DFT results

According to HSE06, neutral antisite zinc on the copper sublattice (site 2 of 2) in Al3 Cu4 Zn1 (Pmma) (vs. pure elements, 32 atoms/cell) (remark: doubtful: it includes the strain energy of another functional's geometry) has a formation energy of 0.89 eV. At the PBEsol level, cobalt-site gold in Co2 Fe1 Ga1 (Fm-3m) (sublattice concentration 1/16) shows a density of states within about 0.4 eV of the Fermi level of 0.637 states/eV per atom, a spin polarisation near the Fermi level of -38.32 %, a net spin moment of the cell of 40.77 μB and a largest spin moment on one atom of 2.800 μB. At the HISS level, the (001) surface of RbAgS3 (C2/c) (7.0 Å film) shows a calculated band gap of 3.22 eV. According to r2SCAN, niobium-site silicon (7-fold site) in Nb5 Se4 (I4/m) (sublattice concentration 1/15) has a lattice constant a of 9.935 Å, a lattice constant c of 3.478 Å, a mean distance from the doped site to its 7 nearest neighbours of 2.741 Å and a change in volume per atom of 0.657 %.